ordered Ta₀.₅Nb₀.₅CoSi₀.₅Ge₀.₅ (#82) by PET-OMat-S (machine-learned potential) -> S-wave velocity of the polycrystalline material 3.255 km s⁻¹, Debye temperature from elastic constants 436.1 K
TiCuAl₂ (#119) by DFT-PBEsol -> S-wave velocity of the polycrystalline material 3.506 km s⁻¹, Debye temperature from elastic constants 477.2 K
NiNb (#11) by DFT-r2SCAN -> S-wave velocity of the polycrystalline material 2.736 km s⁻¹, Debye temperature from elastic constants 379.2 K
Ba₂MgAs₂ (#36) by DFT-PBEsol -> S-wave velocity of the polycrystalline material 2.179 km s⁻¹, Debye temperature from elastic constants 227.9 K
Ga₅AlNP₅ (#8) by DFT-PBEsol -> S-wave velocity of the polycrystalline material 3.571 km s⁻¹, Debye temperature from elastic constants 446.3 K
ordered PtSi₀.₅Ge₀.₅ (#26) by PET-OMAD-S (machine-learned potential) -> S-wave velocity of the polycrystalline material 2.001 km s⁻¹, Debye temperature from elastic constants 269.0 K
MnCo₂Ga₃ (#123) by DFT-PBEsol -> S-wave velocity of the polycrystalline material 2.983 km s⁻¹, Debye temperature from elastic constants 435.1 K
ordered Ga₀.₂Sc₀.₄Al₀.₄N (#5) by HISS -> S-wave velocity of the polycrystalline material 4.475 km s⁻¹, Debye temperature from elastic constants 652.2 K
CsAcSeS (#10) by DFT-PBEsol -> S-wave velocity of the polycrystalline material 1.835 km s⁻¹, Debye temperature from elastic constants 184.7 K
Ni₉Ga₂Ge (#164) by PET-OMat-S (machine-learned potential) -> S-wave velocity of the polycrystalline material 2.954 km s⁻¹, Debye temperature from elastic constants 437.2 K
CdZn3SeTeS2 (Amm2) by PET-MAD-S 1.6 (machine-learned potential) -> S-wave velocity of the polycrystalline material 2.241 km s⁻¹, Debye temperature from elastic constants 259.1 K
ordered AlP₀.₄As₀.₆ (#119) by DFT-PBEsol -> S-wave velocity of the polycrystalline material 3.615 km s⁻¹, Debye temperature from elastic constants 428.5 K
La₃YSe₄ (#221) by PET-OMAD-S (machine-learned potential) -> S-wave velocity of the polycrystalline material 1.701 km s⁻¹, Debye temperature from elastic constants 192.0 K
Ga₂Al₄P₃Sb₃ (#115) by DFT-PBEsol -> S-wave velocity of the polycrystalline material 3.030 km s⁻¹, Debye temperature from elastic constants 346.3 K
Ag3TaS2Te2 (C2) by DFT-PBEsol -> S-wave velocity of the polycrystalline material 1.104 km s⁻¹, Debye temperature from elastic constants 125.5 K
Y2ZnFe3 (R-3m) by DFT-PBEsol -> S-wave velocity of the polycrystalline material 2.443 km s⁻¹, Debye temperature from elastic constants 325.4 K
ZnGaAlS₃O (#1) by SevenNet-0 (machine-learned potential) -> S-wave velocity of the polycrystalline material 2.777 km s⁻¹, Debye temperature from elastic constants 342.7 K
MnNi₄ (#87) by DFT-r2SCAN -> S-wave velocity of the polycrystalline material 3.231 km s⁻¹, Debye temperature from elastic constants 481.0 K
Li₂CaI₄ (#12) by DFT-PBEsol -> S-wave velocity of the polycrystalline material 1.185 km s⁻¹, Debye temperature from elastic constants 120.5 K
Ni₂PdSn (#123) by DFT-r2SCAN -> S-wave velocity of the polycrystalline material 2.706 km s⁻¹, Debye temperature from elastic constants 375.9 K
Sr₈BaLaZn₂ (#139) by MACE-MPA-0 (machine-learned potential) -> S-wave velocity of the polycrystalline material 1.669 km s⁻¹, Debye temperature from elastic constants 156.2 K
Sc₆Co₃NiZn₂ (#107) by PET-OMat-S (machine-learned potential) -> S-wave velocity of the polycrystalline material 2.796 km s⁻¹, Debye temperature from elastic constants 365.5 K
Pb4Se2TeS (Cm) by DFT-PBEsol -> S-wave velocity of the polycrystalline material 1.876 km s⁻¹, Debye temperature from elastic constants 202.6 K
manganese disilicide (#180) by DFT-PBEsol -> S-wave velocity of the polycrystalline material 4.471 km s⁻¹, Debye temperature from elastic constants 657.6 K